{"compound": "intermetallic AgCu2(0001) surface", "space_group": "P3_112", "system": "slab thickness = 13.0 Å", "method": "r2SCAN", "specific surface energy [J/m²]": 1.18}
{"compound": "Ga2Al2NP3(11-20) surface", "space_group": "P3m1", "system": "slab thickness = 3.7 Å", "method": "r2SCAN", "remark": "doubtful: it includes the strain energy of another functional's geometry", "specific surface energy [J/m²]": 0.45}